DFT results

With r2SCAN+rVV10 with PBEsol's Born charges and ε∞, we obtain for a perovskite SrTiO$_3$/BaZrO$_3$ (001) superlattice (2 and 2 cation planes in turn, stress-free, space group Pc, pseudocubic axes a ≤ b, single domain at 0 K and fixed strain) (remark: this method missed its lab check; the cell is polar, so this may be a frozen ferroelectric's response; omits the quantum motion that keeps real SrTiO3 non-polar) a permittivity between fields of ±1 MV/cm (normal to the layers) of 48.6, a polarization induced by 1 MV/cm (normal to the layers, in the stiffer sense) of 4.18 μC/cm², an energy density stored at 1 MV/cm (normal to the layers, in the stiffer sense) of 2.07 J/cm³, a polarization induced by 1 MV/cm (normal to the layers, in the softer sense) of 4.25 μC/cm² and an energy density stored at 1 MV/cm (normal to the layers, in the softer sense) of 2.11 J/cm³.
With r2SCAN+rVV10 with PBEsol's Born charges and ε∞, we obtain for MgO in the rock-salt structure ((001) film clamped to the lattice of TiN, space group I4/mmm, pseudocubic axes a ≤ b, single domain at 0 K and fixed strain) (remark: not checked against measurements; functionals give different space groups; r2SCAN+rVV10 misses the rise in permittivity seen in real (Be,Mg)O films) a permittivity between fields of ±1 MV/cm (normal to the film) of 8.72, a polarization induced by 1 MV/cm (normal to the film) of 0.68 μC/cm² and an energy density stored at 1 MV/cm (normal to the film) of 0.34 J/cm³.
Calculations on TiO$_2$ (anatase) with mixed substitutional and interstitial Mg doping (1 in place of Ti and 1 interstitial per 16 f.u.) (lowest arrangement found, stress-free, space group Pmm2, the ideal anatase cell's axes a ≤ b, single domain at 0 K and fixed strain) with LDA (remark: the same calculation in r2SCAN+rVV10 missed its lab check; the cell is polar, so this may be a frozen ferroelectric's response) yield a permittivity between fields of ±1 MV/cm (along a) of 66.3, a polarization induced by 1 MV/cm (along a) of 5.78 μC/cm² and an energy density stored at 1 MV/cm (along a) of 2.77 J/cm³.
With PBEsol, we obtain for the perovskite modification of BaZrO$_3$ ((001) film at +2% biaxial strain, space group Fmmm, pseudocubic axes a ≤ b, single domain at 0 K and fixed strain) (remark: not checked against measurements; its symmetry isn't settled) a permittivity between fields of ±1 MV/cm (normal to the film) of 45.3, a polarization induced by 1 MV/cm (normal to the film) of 3.92 μC/cm² and an energy density stored at 1 MV/cm (normal to the film) of 1.95 J/cm³.
Calculations on SrTiO$_3$ perovskite with 1 W on Ti sites and 1 strontium vacancy per 4 f.u. (lowest arrangement found, stress-free, space group P1, pseudocubic axes a ≤ b ≤ c, single domain at 0 K and fixed strain) with r2SCAN+rVV10 with PBEsol's Born charges and ε∞ (remark: this method missed its lab check; the cell is polar, so this may be a frozen ferroelectric's response; omits the quantum motion that keeps real SrTiO3 non-polar) yield a permittivity between fields of ±1 MV/cm (along a) of 166, a polarization induced by 1 MV/cm (along a, in the stiffer sense) of 11.47 μC/cm², an energy density stored at 1 MV/cm (along a, in the stiffer sense) of 4.88 J/cm³, a polarization induced by 1 MV/cm (along a, in the softer sense) of 17.73 μC/cm² and an energy density stored at 1 MV/cm (along a, in the softer sense) of 7.82 J/cm³.
Calculations on RP Ba$_2$TiO$_4$ ((001) film at -2% biaxial strain, space group I4/mmm, the ideal Ruddlesden-Popper cell's axes a ≤ b, single domain at 0 K and fixed strain) with r2SCAN+rVV10 with PBEsol's Born charges and ε∞ (remark: this method missed its lab check) yield a permittivity between fields of ±1 MV/cm (normal to the film) of 21.8, a polarization induced by 1 MV/cm (normal to the film) of 1.84 μC/cm² and an energy density stored at 1 MV/cm (normal to the film) of 0.92 J/cm³.
Calculations on perovskite SrTiO$_3$:Sn (4 Sn_Ti per 8 f.u.) (one quasi-random cell, stress-free, space group Cc, pseudocubic axes a ≤ b ≤ c, single domain at 0 K and fixed strain) with r2SCAN+rVV10 with PBEsol's Born charges and ε∞ (remark: this method missed its lab check; seems to include a switch that may be irreversible; the cell is polar, so this may be a frozen ferroelectric's response; omits the quantum motion that keeps real SrTiO3 non-polar) yield a permittivity between fields of ±1 MV/cm (along a) of 80.1, a polarization induced by 1 MV/cm (along a, in the stiffer sense) of 5.03 μC/cm², an energy density stored at 1 MV/cm (along a, in the stiffer sense) of 2.09 J/cm³, a polarization induced by 1 MV/cm (along a, in the softer sense) of 8.97 μC/cm² and an energy density stored at 1 MV/cm (along a, in the softer sense) of 2.39 J/cm³.
Calculations on a (001) rs-MgO/rs-BeO SL (3 and 1 cation planes in turn, stress-free, space group P21, pseudocubic axes a ≤ b, single domain at 0 K and fixed strain) with r2SCAN+rVV10 with PBEsol's Born charges and ε∞ (remark: not checked against measurements; functionals give different space groups; r2SCAN+rVV10 misses the rise in permittivity seen in real (Be,Mg)O films) yield a permittivity between fields of ±1 MV/cm (normal to the layers) of 12.0, a polarization induced by 1 MV/cm (normal to the layers) of 0.97 μC/cm² and an energy density stored at 1 MV/cm (normal to the layers) of 0.48 J/cm³.
Calculations on perovskite CaTiO3 with 1 La for Ca and 1 Al for Ti in 8 formula units (one quasi-random cell, stress-free, space group P1, pseudocubic axes a ≤ b ≤ c, single domain at 0 K and fixed strain) with r2SCAN+rVV10 with PBEsol's Born charges and ε∞ (remark: this method missed its lab check; the cell is polar, so this may be a frozen ferroelectric's response; r2SCAN+rVV10 overestimates undoped CaTiO3's permittivity) yield a permittivity between fields of ±1 MV/cm (along b) of 137, a polarization induced by 1 MV/cm (along b, in the stiffer sense) of 11.40 μC/cm², an energy density stored at 1 MV/cm (along b, in the stiffer sense) of 4.42 J/cm³, a polarization induced by 1 MV/cm (along b, in the softer sense) of 12.73 μC/cm² and an energy density stored at 1 MV/cm (along b, in the softer sense) of 4.84 J/cm³.
Calculations on La-substituted anatase TiO$_2$ with 2 La on the Ti sublattice and 1 vacancy on the O sublattice per 8 f.u. (lowest arrangement found, stress-free, space group P1, the ideal anatase cell's axes a ≤ b, single domain at 0 K and fixed strain) with r2SCAN+rVV10 with PBEsol's Born charges and ε∞ (remark: this method missed its lab check; the anatase cell is probably only metastable; the anatase cell is partly reconstructed) yield a permittivity between fields of ±1 MV/cm (along a) of 25.9, a polarization induced by 1 MV/cm (along a, in the stiffer sense) of 2.18 μC/cm², an energy density stored at 1 MV/cm (along a, in the stiffer sense) of 1.09 J/cm³, a polarization induced by 1 MV/cm (along a, in the softer sense) of 2.22 μC/cm² and an energy density stored at 1 MV/cm (along a, in the softer sense) of 1.11 J/cm³.
Calculations on TiO$_2$ in the rutile structure ((100) film strained 25% of the way to the lattice of WO2, space group C2, the ideal rutile cell's axes, single domain at 0 K and fixed strain) with PBEsol (remark: the same calculation in r2SCAN+rVV10 missed its lab check; its symmetry isn't settled; undoped rutile TiO2 comes out much too soft) yield a permittivity between fields of ±1 MV/cm (normal to the film) of 224, a polarization induced by 1 MV/cm (normal to the film) of 19.73 μC/cm² and an energy density stored at 1 MV/cm (normal to the film) of 9.16 J/cm³.
With PBEsol, we obtain for a TiO$_2$/SnO$_2$ superlattice (rutile phase, (001) stacking) (5 and 1 cation planes in turn, stress-free, space group Cmcm, the ideal rutile cell's axes a ≤ b, single domain at 0 K and fixed strain) (remark: the same calculation in r2SCAN+rVV10 missed its lab check; the rutile cell can't hold a distortion that may lower it; undoped rutile TiO2 comes out much too soft) a permittivity between fields of ±1 MV/cm (normal to the layers) of 215, a polarization induced by 1 MV/cm (normal to the layers) of 18.94 μC/cm² and an energy density stored at 1 MV/cm (normal to the layers) of 7.32 J/cm³.
With PBEsol, we obtain for Ruddlesden-Popper Ba3Hf2O7 (stress-free, space group I4/mmm, the ideal Ruddlesden-Popper cell's axes a ≤ b, single domain at 0 K and fixed strain) (remark: not checked against measurements) a permittivity between fields of ±1 MV/cm (along b) of 40.9, a polarization induced by 1 MV/cm (along b) of 3.54 μC/cm² and an energy density stored at 1 MV/cm (along b) of 1.76 J/cm³.
Calculations on a TiO$_2$/GeO$_2$ superlattice (rutile phase, (101) stacking) (1 and 1 cation planes in turn, stress-free, space group P21/c, the ideal rutile cell's axes, single domain at 0 K and fixed strain) with r2SCAN+rVV10 with PBEsol's Born charges and ε∞ (remark: this method missed its lab check; undoped rutile TiO2 comes out much too soft) yield a permittivity between fields of ±1 MV/cm (normal to the layers) of 39.8, a polarization induced by 1 MV/cm (normal to the layers) of 3.43 μC/cm² and an energy density stored at 1 MV/cm (normal to the layers) of 1.72 J/cm³.
Calculations on the 8-formula-unit SrHfO$_3$ perovskite supercell with 1 Al substituted for Hf and 1 F for O (lowest arrangement found, stress-free, space group P1, pseudocubic axes a ≤ b ≤ c, single domain at 0 K and fixed strain) with PBEsol (remark: not checked against measurements) yield a permittivity between fields of ±1 MV/cm (along c) of 32.2, a polarization induced by 1 MV/cm (along c, in the stiffer sense) of 2.76 μC/cm², an energy density stored at 1 MV/cm (along c, in the stiffer sense) of 1.38 J/cm³, a polarization induced by 1 MV/cm (along c, in the softer sense) of 2.77 μC/cm² and an energy density stored at 1 MV/cm (along c, in the softer sense) of 1.38 J/cm³.
With r2SCAN+rVV10 with PBEsol's Born charges and ε∞, we obtain for rutile TiO2 with 1 Be for Ti and 1 O vacancy in 16 formula units (lowest arrangement found, stress-free, space group P1, the ideal rutile cell's axes a ≤ b, single domain at 0 K and fixed strain) (remark: this method missed its lab check; the rutile cell is partly reconstructed; the rutile cell can't hold a distortion that may lower it; the cell is polar, so this may be a frozen ferroelectric's response; undoped rutile TiO2 comes out much too soft) a permittivity between fields of ±1 MV/cm (along c) of 160, a polarization induced by 1 MV/cm (along c, in the stiffer sense) of 12.70 μC/cm², an energy density stored at 1 MV/cm (along c, in the stiffer sense) of 5.67 J/cm³, a polarization induced by 1 MV/cm (along c, in the softer sense) of 15.54 μC/cm² and an energy density stored at 1 MV/cm (along c, in the softer sense) of 7.02 J/cm³.